Computed values

the 180° domain wall parallel to (31-40) in BeO (wurtzite, P6_3mc) (at -2% biaxial strain transverse to the polar axis, IDB* domain wall, kink-to-kink distance 3½ cells, step carried by the kinks already present) was studied in r²SCAN+rVV10 (remark: not checked against measurements), where its domain wall energy per unit area equals 276.4 mJ/m², its domain-wall migration barrier per unit area equals 162.5 mJ/m², its critical electric field for barrier-free rigid-wall translation at 0 K equals 36 MV/cm and its polarisation change across the domain wall equals 261.2 μC/cm2. interstitial oxygen just below the aluminum-terminated (001) surface of θ-phase CuAl2 (oxygen overlayer of 9.6 atoms/nm² (7 per cell), most loosely bound atom at its most stable interstitial site 2.15–5 Å deep, others left adsorbed) was studied in rev-vdW-DF2 (remark: the layer reconstructs the surface, and other reconstructions may be lower; a whole plane shifted sideways, so it may depend on the slab's size), where its vertical position of O above the clean surface's outermost atoms equals -3.62 angstrom, its O–Al nearest-neighbour distance equals 1.87 angstrom, its nearest-neighbor O–O distance between this atom and the rest of the layer equals 4.74 angstrom and its Bader effective charge of O equals -1.83 e. An ordered monolayer of the amine C6H7N (R-NH2 → RNH2*, R = phenyl) on Ru(0001) (clean surface) (3.97 molecules/nm², 2 per cell) was studied in optB88-vdW on rev-vdW-DF2 geometries (remark: not checked against measurements), where its energy of reaction per attached molecule starting from the unfunctionalised substrate and the gas (negative if downhill) equals -1.35 eV. Boron replacing oxygen in rutile (TiO2) was studied in DD-RSH-CAM (remark: an unsure finite-size correction), where its transition level (5+/4+) above E_v equals 3.49 eV and its transition level (5+/4+) below E_c equals 0.59 eV. A surface O atom (bonded to 2 Al, and to Zr of the adsorbate; level with the adsorbate-free surface's top heavy atom; one of 2 alike) beside the adsorbed product of the step O-H* + O-Zr(NMe2)3* → (O)2Zr(NMe2)2* + HNMe2 (earlier: Zr(NMe2)4 binds at O-H and loses NMe2 as HNMe2) on hydroxylated α-Al2O3(0001), with 15.3 bridging OH per nm² (coverage 0.73 per nm²) was studied in HSE06 ΔSCF on r²SCAN+rVV10 geometries (remark: its lab check passed, but had no case like this; the product may have lower forms), where its binding energy E_b of the oxygen 1s level with respect to the vacuum level of the surface without adsorbates (calibrated to one measured line) equals 533.94 eV and its O 1s BE shift from the substrate signal equals -0.21 eV. solid Ni(C4H10O2PS2)2 (C4H10O2PS2 has SMILES CCOP(=S)([S-])OCC) (molecular solid crystallizing in P21/c, primitive cell containing 2 formula units) was studied in rev-vdW-DF2 (remark: this method missed its lab check on differences between like compounds; melting and decomposition are ignored; this method overstates metal-organics' vapor pressures, on average over tenfold; a very soft mode may overstate the entropy and pressure; this functional's sublimation energies depend on the pseudopotentials), where its log10 of the 25 °C saturation vapor pressure in Pa equals -7.2, its log10 of the 125 °C saturation vapor pressure in Pa equals -0.3, its log10 of the 175 °C saturation vapor pressure in Pa equals 1.9, its log10 of the 225 °C saturation vapor pressure in Pa equals 3.8 and its T_sub at a vapor pressure of 1 Torr equals 453 K. Within r²SCAN+rVV10, O2 on a hydroxylated hexagonal La2O3(0001) slab with 10.0 surface OH per nm² (0.83 intact molecules per nm²) (remark: one of several forms of this termination; the surface is metastable, as it has a lower form) is found to have a shortest bond length between an O atom of the adsorbate and an La atom of the surface of 3.19 angstrom and a largest Δr(O–O) upon adsorption of 0.005 angstrom. Within r²SCAN+rVV10, the etch step (*O)2SiF2 + HCOOH(g) → (*O)SiF2(OCHO) + *OH (HCOOH breaking the Si-O back bond; once the site has reacted with 1 HF) on hydroxylated (101) face of α-cristobalite (SiO2) bearing 4.9 Q³ silanols per nm² (periodic slab with a lateral area of 1.63 nm²) (remark: this method missed its lab check on barriers; a higher saddle may lie on the way) is found to have an energy barrier from the adsorbed reactants to the transition state of 0.75 eV, a transition-state energy relative to the separated reactants of 0.07 eV, a reverse barrier height of 0.07 eV and a ΔE‡_overall (maximum of E_j − E_i with state j after state i) of 0.75 eV. The band of the bend of OH bonded to three In (the lower in wavenumber of 2 such; one mode per cell) at the reacting site after the step O-H* + MoO2Cl2 → O-MoO2Cl* + HCl on hydroxylated cubic bixbyite In2O3(111) at a bridging OH coverage of 3.4 per nm² (lateral cell size 1.8 nm²) was studied in r²SCAN+rVV10 (remark: such values missed their lab check in r2SCAN+rVV10; the product may have lower forms), where its vibrational frequency in the harmonic approximation equals 573 1/cm and its vibrational wavenumber in the harmonic approximation with hydrogen exchanged for deuterium equals 442 1/cm. A (433)-oriented surface of cubic Mo (Im-3m, #229) (off-cut from (211), not reconstructed) was studied in r²SCAN+rVV10 on rescaled PBEsol geometries (remark: not checked against measurements), where its work function φ equals 4.0 eV. Measurements on Mo (bcc, Im-3m) find a work function of 4.6 eV. V_O + N near the interface of a-SiO2 on a-InGaZnO4 (0.8 Å into the a-InGaZnO4 from interface 1) was studied in r²SCAN (remark: one site in one model; a lower structure may be missing; the passivant doesn't stay bonded at the defect; includes a wider rearrangement of the stack; an unsure charge correction; its depth differs with its charge; not checked against measurements), where its energy gain on capture of a free N atom (positive if bound), Fermi level at the a-InGaZnO4 valence band maximum equals 5.21 eV and its binding energy of N relative to a free N atom (positive if bound), Fermi level at midgap of amorphous InGaZnO4 equals 3.70 eV. Within transition-state theory on HSE06-D3(BJ)//r²SCAN+rVV10, the reaction RuO3(OH)* + H2 → RuHO2(OH)2* on amorphous HfO2 with 6.7 OH per nm², carrying the product of O-H* + RuO4 → O-RuO3(OH)* (10 Pa gas pressure, 1.19 nm² cell) (remark: not checked against measurements; its electronic state is in doubt; one patch of a glass that a learned potential made; other bonds change too; the product can fall back, so it assumes a further step that takes 1 s; with estimated vibrations) is found to have a lg(r_net / s⁻¹) per site, competing pathways excluded, T = 150 °C of -13.2, a lg(r_net / s⁻¹) per site, competing pathways excluded, T = 250 °C of -10.1, a lg(r_net / s⁻¹) per site, competing pathways excluded, T = 350 °C of -7.9 and a lg(r_net / s⁻¹) per site, competing pathways excluded, T = 450 °C of -6.7.